Simulation summary

isolated neutral Hg–Hg atom pair, lowest electronic state found, head-on collision, by centre-of-mass energy / scalar-relativistic ωB97M-V (remark: not checked against measurements) / distance of closest approach at 1000 eV: 0.804 angstrom / distance of closest approach at 3000 eV: 0.603 angstrom
free pair of neutral hydrogen and niobium atoms, lowest electronic state found, head-on collision, by centre-of-mass energy / scalar-relativistic Hartree-Fock (remark: not checked against measurements) / distance of closest approach at 1 eV: 1.293 angstrom / distance of closest approach at 3 eV: 1.182 angstrom / distance of closest approach at 10 eV: 0.977 angstrom / distance of closest approach at 30 eV: 0.752 angstrom / distance of closest approach at 100 eV: 0.522 angstrom / distance of closest approach at 300 eV: 0.335 angstrom
free pair of neutral oxygen and phosphorus atoms, lowest electronic state found, head-on collision, by centre-of-mass energy / scalar-relativistic LDA (remark: not checked against measurements) / distance of closest approach at 1 eV: 1.115 angstrom / distance of closest approach at 3 eV: 1.089 angstrom / distance of closest approach at 10 eV: 1.022 angstrom / distance of closest approach at 30 eV: 0.909 angstrom / distance of closest approach at 100 eV: 0.732 angstrom / distance of closest approach at 300 eV: 0.510 angstrom
free pair of neutral magnesium and lanthanum atoms, lowest electronic state found, head-on collision, by centre-of-mass energy / scalar-relativistic CCSD(T) (remark: not checked against measurements) / distance of closest approach at 3 eV: 2.166 angstrom / distance of closest approach at 10 eV: 1.766 angstrom / distance of closest approach at 30 eV: 1.436 angstrom / distance of closest approach at 100 eV: 1.062 angstrom / distance of closest approach at 300 eV: 0.782 angstrom / distance of closest approach at 1000 eV: 0.540 angstrom
free pair of neutral titanium and antimony atoms, lowest electronic state found, head-on collision, by centre-of-mass energy / scalar-relativistic PBE0 (remark: not checked against measurements) / distance of closest approach at 1000 eV: 0.608 angstrom / distance of closest approach at 3000 eV: 0.4227 angstrom
an isolated pair of neutral K and Zr atoms, lowest electronic state found, head-on collision, by centre-of-mass energy / scalar-relativistic Hartree-Fock (remark: not checked against measurements) / distance of closest approach at 1000 eV: 0.558 angstrom / distance of closest approach at 3000 eV: 0.3822 angstrom
free pair of neutral iron and cesium atoms, lowest electronic state found, head-on collision, by centre-of-mass energy / scalar-relativistic LDA (remark: not checked against measurements) / distance of closest approach at 1 eV: 1.905 angstrom / distance of closest approach at 3 eV: 1.769 angstrom / distance of closest approach at 10 eV: 1.570 angstrom / distance of closest approach at 30 eV: 1.351 angstrom / distance of closest approach at 100 eV: 1.087 angstrom / distance of closest approach at 300 eV: 0.861 angstrom
free pair of neutral hydrogen and cesium atoms, lowest electronic state found, head-on collision, by centre-of-mass energy / scalar-relativistic ωB97M-V (remark: not checked against measurements) / distance of closest approach at 1000 eV: 0.214 angstrom / distance of closest approach at 3000 eV: 0.1138 angstrom
an isolated pair of neutral S and Zr atoms, lowest electronic state found, head-on collision, by centre-of-mass energy / scalar-relativistic CCSD(T) (remark: not checked against measurements; less sure, as one determinant describes the pair poorly) / distance of closest approach at 100 eV: 1.037 angstrom
free pair of neutral lanthanum and tantalum atoms, lowest electronic state found, head-on collision, by centre-of-mass energy / scalar-relativistic LDA (remark: not checked against measurements; lacks spin-orbit coupling, which matters here) / distance of closest approach at 1 eV: 1.833 angstrom / distance of closest approach at 3 eV: 1.779 angstrom / distance of closest approach at 10 eV: 1.660 angstrom / distance of closest approach at 30 eV: 1.486 angstrom / distance of closest approach at 100 eV: 1.237 angstrom
an isolated pair of neutral N and Cs atoms, lowest electronic state found, head-on collision, by centre-of-mass energy / scalar-relativistic LDA (remark: not checked against measurements) / distance of closest approach at 1 eV: 1.612 angstrom / distance of closest approach at 3 eV: 1.510 angstrom / distance of closest approach at 10 eV: 1.343 angstrom / distance of closest approach at 30 eV: 1.152 angstrom / distance of closest approach at 100 eV: 0.916 angstrom / distance of closest approach at 300 eV: 0.679 angstrom
free pair of neutral helium and gallium atoms, lowest electronic state found, head-on collision, by centre-of-mass energy / scalar-relativistic CCSD(T) (remark: not checked against measurements) / distance of closest approach at 1000 eV: 0.2272 angstrom / distance of closest approach at 3000 eV: 0.128 angstrom
free pair of neutral magnesium and germanium atoms, lowest electronic state found, head-on collision, by centre-of-mass energy / scalar-relativistic CCSD(T) (remark: not checked against measurements) / distance of closest approach at 1 eV: 1.972 angstrom / distance of closest approach at 3 eV: 1.801 angstrom / distance of closest approach at 10 eV: 1.515 angstrom / distance of closest approach at 30 eV: 1.193 angstrom / distance of closest approach at 100 eV: 0.897 angstrom / distance of closest approach at 300 eV: 0.680 angstrom
an isolated pair of neutral Li and Ni atoms, lowest electronic state found, head-on collision, by centre-of-mass energy / scalar-relativistic r2SCAN (remark: not checked against measurements) / distance of closest approach at 1000 eV: 0.2612 angstrom / distance of closest approach at 3000 eV: 0.1532 angstrom
free pair of neutral titanium and arsenic atoms, lowest electronic state found, head-on collision, by centre-of-mass energy / scalar-relativistic Hartree-Fock (remark: not checked against measurements) / distance of closest approach at 3000 eV: 0.3739 angstrom
free pair of neutral helium and strontium atoms, lowest electronic state found, head-on collision, by centre-of-mass energy / scalar-relativistic LDA (remark: not checked against measurements) / distance of closest approach at 1000 eV: 0.2489 angstrom / distance of closest approach at 3000 eV: 0.1413 angstrom
free pair of neutral strontium and lead atoms, lowest electronic state found, head-on collision, by centre-of-mass energy / scalar-relativistic CCSD(T) (remark: not checked against measurements; lacks spin-orbit coupling, which matters here) / distance of closest approach at 1 eV: 2.475 angstrom / distance of closest approach at 3 eV: 2.271 angstrom / distance of closest approach at 10 eV: 1.924 angstrom / distance of closest approach at 30 eV: 1.602 angstrom / distance of closest approach at 100 eV: 1.264 angstrom
free pair of neutral sulfur and nickel atoms, lowest electronic state found, head-on collision, by centre-of-mass energy / scalar-relativistic CCSD(T) (remark: not checked against measurements; less sure, as one determinant describes the pair poorly) / distance of closest approach at 300 eV: 0.684 angstrom
free pair of neutral fluorine and indium atoms, lowest electronic state found, head-on collision, by centre-of-mass energy / scalar-relativistic r2SCAN (remark: not checked against measurements) / distance of closest approach at 1000 eV: 0.4799 angstrom / distance of closest approach at 3000 eV: 0.3126 angstrom
free pair of neutral lithium and osmium atoms, lowest electronic state found, head-on collision, by centre-of-mass energy / scalar-relativistic CCSD(T) (remark: not checked against measurements) / distance of closest approach at 300 eV: 0.535 angstrom / distance of closest approach at 1000 eV: 0.3514 angstrom / distance of closest approach at 3000 eV: 0.2205 angstrom
free pair of neutral neon and lutetium atoms, lowest electronic state found, head-on collision, by centre-of-mass energy / scalar-relativistic CCSD(T) (remark: not checked against measurements) / distance of closest approach at 3000 eV: 0.3462 angstrom
free pair of neutral silver and indium atoms, lowest electronic state found, head-on collision, by centre-of-mass energy / scalar-relativistic Hartree-Fock (remark: not checked against measurements) / distance of closest approach at 1 eV: 2.229 angstrom / distance of closest approach at 3 eV: 2.041 angstrom / distance of closest approach at 10 eV: 1.772 angstrom / distance of closest approach at 30 eV: 1.516 angstrom / distance of closest approach at 100 eV: 1.236 angstrom / distance of closest approach at 300 eV: 0.971 angstrom
free pair of neutral scandium and iodine atoms, lowest electronic state found, head-on collision, by centre-of-mass energy / scalar-relativistic PBE0 (remark: not checked against measurements) / distance of closest approach at 1000 eV: 0.610 angstrom / distance of closest approach at 3000 eV: 0.4222 angstrom
an isolated pair of neutral Mg and Y atoms, lowest electronic state found, head-on collision, by centre-of-mass energy / scalar-relativistic Hartree-Fock (remark: not checked against measurements) / distance of closest approach at 1000 eV: 0.4967 angstrom / distance of closest approach at 3000 eV: 0.3233 angstrom
an isolated pair of neutral Mo and Ta atoms, lowest electronic state found, head-on collision, by centre-of-mass energy / scalar-relativistic CCSD(T) (remark: not checked against measurements; lacks spin-orbit coupling, which matters here; less sure, as one determinant describes the pair poorly) / distance of closest approach at 1 eV: 1.663 angstrom / distance of closest approach at 3 eV: 1.616 angstrom / distance of closest approach at 10 eV: 1.508 angstrom / distance of closest approach at 30 eV: 1.356 angstrom
free pair of neutral neon and krypton atoms, lowest electronic state found, head-on collision, by centre-of-mass energy / scalar-relativistic Hartree-Fock (remark: the same calculation in r2SCAN missed its lab check on noble gases' repulsion below 80 eV) / distance of closest approach at 1000 eV: 0.4521 angstrom / distance of closest approach at 3000 eV: 0.2958 angstrom
free pair of neutral magnesium and cadmium atoms, lowest electronic state found, head-on collision, by centre-of-mass energy / scalar-relativistic CCSD(T) (remark: not checked against measurements) / distance of closest approach at 1 eV: 2.379 angstrom / distance of closest approach at 3 eV: 2.018 angstrom / distance of closest approach at 10 eV: 1.619 angstrom / distance of closest approach at 30 eV: 1.297 angstrom / distance of closest approach at 100 eV: 1.008 angstrom / distance of closest approach at 300 eV: 0.757 angstrom
free pair of neutral tellurium and hafnium atoms, lowest electronic state found, head-on collision, by centre-of-mass energy / scalar-relativistic MP2 (remark: not checked against measurements; lacks spin-orbit coupling, which matters here) / distance of closest approach at 1 eV: 1.956 angstrom / distance of closest approach at 3 eV: 1.897 angstrom / distance of closest approach at 10 eV: 1.757 angstrom / distance of closest approach at 30 eV: 1.545 angstrom / distance of closest approach at 100 eV: 1.252 angstrom
an isolated pair of neutral Se and Ir atoms, lowest electronic state found, head-on collision, by centre-of-mass energy / scalar-relativistic CCSD(T) (remark: not checked against measurements; lacks spin-orbit coupling, which matters here) / distance of closest approach at 1 eV: 1.746 angstrom / distance of closest approach at 3 eV: 1.689 angstrom / distance of closest approach at 10 eV: 1.564 angstrom / distance of closest approach at 30 eV: 1.388 angstrom / distance of closest approach at 100 eV: 1.153 angstrom
free pair of neutral lithium and lutetium atoms, lowest electronic state found, head-on collision, by centre-of-mass energy / scalar-relativistic Hartree-Fock (remark: not checked against measurements) / distance of closest approach at 1 eV: 2.029 angstrom / distance of closest approach at 3 eV: 1.701 angstrom / distance of closest approach at 10 eV: 1.327 angstrom / distance of closest approach at 30 eV: 1.038 angstrom / distance of closest approach at 100 eV: 0.745 angstrom / distance of closest approach at 300 eV: 0.527 angstrom
free pair of neutral krypton and bismuth atoms, lowest electronic state found, head-on collision, by centre-of-mass energy / scalar-relativistic ωB97M-V (remark: not checked against measurements) / distance of closest approach at 300 eV: 0.985 angstrom / distance of closest approach at 1000 eV: 0.727 angstrom / distance of closest approach at 3000 eV: 0.526 angstrom
free pair of neutral oxygen and argon atoms, lowest electronic state found, head-on collision, by centre-of-mass energy / scalar-relativistic r2SCAN (remark: not checked against measurements) / distance of closest approach at 1 eV: 1.955 angstrom / distance of closest approach at 3 eV: 1.402 angstrom / distance of closest approach at 10 eV: 1.151 angstrom / distance of closest approach at 30 eV: 0.955 angstrom / distance of closest approach at 100 eV: 0.747 angstrom / distance of closest approach at 300 eV: 0.554 angstrom